DFT results

Compound, Symmetry, Case, Method, Remark, Result
Y4Co4Ga(010) surface, C2/m, 4.0 Å film, PBEsol, doubtful, density of states within about 0.2 eV of the Fermi level 1.324 states/eV per atom
TiRh8, -, "(110) surface slab, about 11 Å thick ({100} on the underlying cubic axes), with Pd for the outermost Rh", BLYP, -, density of states within about 0.2 eV of the Fermi level 1.092 states/eV per atom
CoAlGe(100) surface, P4/nmm, 11.7 Å film, SOGGA, -, density of states within about 0.2 eV of the Fermi level 0.563 states/eV per atom; spin polarisation near the Fermi level 2.67 %; largest spin moment on one atom 0.143 μB
TiV2C2(11-20) surface, R-3m, 7.3 Å film, r2SCAN, -, density of states within about 0.2 eV of the Fermi level 0.586 states/eV per atom
HfTi2O, -, "(100) surface slab, about 9 Å thick (on the ordered crystal's own axes), with Ge for the outermost Ti", r2SCAN, -, density of states within about 0.2 eV of the Fermi level 0.614 states/eV per atom
WRu2Si, P4/mmm, -, HSEsol+SOC, -, density of states within about 0.2 eV of the Fermi level 0.380 states/eV per atom; mean Fermi velocity 7.043 10⁵ m/s
Co2AgAl4, R3m, "(11-20) surface, 4.2 Å film", WC, -, density of states within about 0.2 eV of the Fermi level 0.843 states/eV per atom; spin polarisation near the Fermi level -33.56 %; largest spin moment on one atom 1.642 μB
Sr8Ca(110) surface, I4/mmm, 17.6 Å film, HSE06, -, density of states within about 0.2 eV of the Fermi level 1.108 states/eV per atom
Rh4Co5, I4/mmm, "(110) surface, 10.8 Å film", PBEsol, -, density of states within about 0.2 eV of the Fermi level 1.506 states/eV per atom; spin polarisation near the Fermi level -30.13 %; largest spin moment on one atom 1.920 μB
ScRhCuAl(110) surface, F-43m, 13.1 Å film, HISS, -, density of states within about 0.2 eV of the Fermi level 0.457 states/eV per atom
MnRuNiGa, F-43m, -, OFR2, -, density of states within about 0.2 eV of the Fermi level 0.456 states/eV per atom; mean Fermi velocity 1.813 10⁵ m/s; spin polarisation near the Fermi level 85.14 %; largest spin moment on one atom 3.272 μB
Ti4TaRu3Cu2(11-20) surface, R3m, 6.5 Å film, PBEsol, -, density of states within about 0.2 eV of the Fermi level 0.912 states/eV per atom
Zr4TaN4, I4/m, -, LDA, -, density of states within about 0.2 eV of the Fermi level 0.324 states/eV per atom
Y3NiAl3Ge2(10-10) surface, P-62m, 17.9 Å film, PBEsol, -, density of states within about 0.2 eV of the Fermi level 0.444 states/eV per atom
Ni4Zn(10-11) surface, R-3m, 8.6 Å film, HSE06, "doubtful: the cells may be in different spin or electronic states, so their differences needn't come from the stated change", density of states within about 0.2 eV of the Fermi level 0.292 states/eV per atom; spin polarisation near the Fermi level -20.65 %; largest spin moment on one atom 0.971 μB
ZrCoCu2, I4/mmm, -, r2SCAN, -, density of states within about 0.2 eV of the Fermi level 0.346 states/eV per atom; mean Fermi velocity 4.555 10⁵ m/s; shear modulus (Hill average) 46.92 GPa; Young's modulus (Hill average) 128.4 GPa; elastic constant C11 205.9 GPa; elastic constant C12 161.4 GPa
MnCoSn4, -, "(100) surface slab, about 10 Å thick, with Pb for the outermost Sn", r2SCAN, -, density of states within about 0.2 eV of the Fermi level 0.595 states/eV per atom; spin polarisation near the Fermi level -34.08 %; largest spin moment on one atom 3.917 μB
Sr2CaGa2Ge2(010) surface, Immm, 11.6 Å film, optB88-vdW, -, density of states within about 0.2 eV of the Fermi level 0.393 states/eV per atom
TaVB3(001) surface, Cmcm, 4.6 Å film, PBEsol, -, density of states within about 0.2 eV of the Fermi level 0.494 states/eV per atom
Ba4LaO5(100) surface, I4, 8.5 Å film, HSE06, -, density of states within about 0.2 eV of the Fermi level 0.181 states/eV per atom
Ta4Mo, -, "(001) surface slab, about 8 Å thick ({100} on the underlying cubic axes)", TM, -, density of states within about 0.2 eV of the Fermi level 0.980 states/eV per atom
Sr2PtZn(010) surface, Amm2, 4.4 Å film, PBEsol, doubtful, density of states within about 0.2 eV of the Fermi level 0.513 states/eV per atom
FeCo2Ga, Fm-3m, -, HSE06, -, density of states within about 0.2 eV of the Fermi level 0.559 states/eV per atom; spin polarisation near the Fermi level -54.19 %; largest spin moment on one atom 3.166 μB
MgLaAgIn, F-43m, -, r2SCAN, -, density of states within about 0.2 eV of the Fermi level 0.409 states/eV per atom; mean Fermi velocity 6.720 10⁵ m/s
Zr3TaSi2, Fmm2, -, r2SCAN, -, density of states within about 0.2 eV of the Fermi level 0.406 states/eV per atom
Ca4FeO5, I4/m, "(100) surface, 14.7 Å film", PBEsol, -, density of states within about 0.2 eV of the Fermi level 0.349 states/eV per atom; spin polarisation near the Fermi level -99.99 %; largest spin moment on one atom 3.412 μB
Hf3IrAl3Si2, P-62m, -, optB88-vdW, -, density of states within about 0.2 eV of the Fermi level 0.622 states/eV per atom
LaCoAl(100) surface, Pbcm, 5.6 Å film, r2SCAN, -, density of states within about 0.2 eV of the Fermi level 0.738 states/eV per atom
Sc4AsSe4, I4/m, -, r2SCAN+rVV10, -, density of states within about 0.2 eV of the Fermi level 0.314 states/eV per atom
HfAlC2(110) surface, P4/mmm, 13.5 Å film, MGGAC, -, density of states within about 0.2 eV of the Fermi level 0.581 states/eV per atom
RuSn4, Ccce, -, HSE06, -, density of states within about 0.2 eV of the Fermi level 0.445 states/eV per atom
Sr3AuIn3Ge2(10-10) surface, P-62m, 6.5 Å film, vdW-DF3-opt2, -, density of states within about 0.2 eV of the Fermi level 1.026 states/eV per atom